We ran r2SCAN on AsGeO2Sc2 in P21/m and found that its energy of formation is -2.3 eV per atom.

When a Rh2O3(II)-type In2O3(111) slab is calculated with r2SCAN, the surface energy is 1.5 J/m².

When BeMgSe2 in I-42d is calculated with HSE06, the energy of formation is -1.1 eV per atom.

When La3NiIr2P3 in I41md is calculated with revTPSS, the energy of formation is -1.1 eV per atom.

We ran r2SCAN on NaBaMgGaS4 in I-4 and found that its largest coupling of a longitudinal thickness vibration is 3.7 %, its largest longitudinal piezoelectric strain coefficient is 13.2 pC/N, its largest longitudinal piezoelectric stress coefficient is 0.47 C/m², its largest transverse coefficient e31,f of a clamped film is 0.99 C/m², its largest longitudinal piezoelectric voltage coefficient is 133.0 mV m/N and its largest harvesting figure e31,f²/ε is 9.6 GPa.

When CsO3W in Pm-3m is calculated with r2SCAN, the energy of formation is -2.0 eV per atom.

We ran full matrix elements in PBEsol, on HSE06's bands on Ge3Si in P-4m2 and found that its hole mobility from full matrix elements is 1800 cm²/(V s).

When monoclinic FeO4P is calculated with HSE06 (remark: without scattering by spins), the lattice thermal conductivity along a at 300 K by the Boltzmann equation in HSE06 is 1.96 W/(m K), the lattice thermal conductivity along b at 300 K by the Boltzmann equation in HSE06 is 1.80 W/(m K), the lattice thermal conductivity along c at 300 K by the Boltzmann equation in HSE06 is 1.94 W/(m K), the mean lattice thermal conductivity with one isotope of each element at 300 K by the Boltzmann equation in HSE06 is 1.81 W/(m K) and the lattice thermal conductivity in its best direction at 300 K by the Boltzmann equation in HSE06 is 2.09 W/(m K).

We ran r2SCAN on HfMg4S6 in C2/m and found that its net moment is 0.0 μB per atom.

We ran r2SCAN on NaPb4Pd3Tl in P6/mmm and found that its density is 10.03 g/cm³, its cohesive energy is 3.18 eV/atom and its states at Fermi level is 0.377 per eV per atom.

When I3Lu in R-3c is calculated with G₀W₀@r2SCAN (with r2SCAN's spin-orbit coupling added), the theoretical least direct gap by G0W0 with spin-orbit coupling is 4.44 eV and the theoretical excess of the least direct gap over the band gap by G0W0 with spin-orbit coupling is 0.20 eV.

When LiFe2F6 in P42nm (temperature: 300, grain: 50) is calculated with Boltzmann equation in r2SCAN+U (remark: without scattering by spins), the mean lattice thermal conductivity at 300 K by the Boltzmann equation in r2SCAN+U is 3.26 W/(m K), the lattice thermal conductivity in its worst direction at 300 K by the Boltzmann equation in r2SCAN+U is 2.75 W/(m K), the ratio of the best direction's lattice thermal conductivity to the worst's at 300 K by the Boltzmann equation in r2SCAN+U is 1.28 and the mean lattice thermal conductivity in r2SCAN+U at 300 K in grains of 50 nm is 2.5 W/(m K).